{"formula": "GaPd8Mg2", "sg": "No. 12", "xc": "r²SCAN", "plasma frequency [eV]": 4.21, "root mean square (RMS) electron velocity on the Fermi surface [×10⁵ m/s]": 5.96, "product of electrical resistivity ρ and carrier mean free path λ [×10⁻¹⁶ Ω m²]": 17.9, "smallest intraband plasma frequency [eV]": 3.26, "maximum plasma energy ħω_p [eV]": 4.75, "figure of merit ρλ along the optimal transport axis [×10⁻¹⁶ Ω m²]": 14.8}
{"formula": "Fe4Cu3LaO12", "sg": "No. 204", "xc": "r²SCAN", "mean atomic spin moment of iron including its induced spin density [Bohr magnetons]": 4.68}